[r2SCAN] AuPd2Rh in No. 166: mean Bader charge (Rh) = 0.09 e, mean Bader charge (Pd) = -0.01 e, mean Bader charge (Au) = -0.07 e
[r2SCAN] SrPd4Sn4 in I4/m: permittivity at 633 nm (ε1) = -2.7, permittivity at 633 nm (ε2) = 35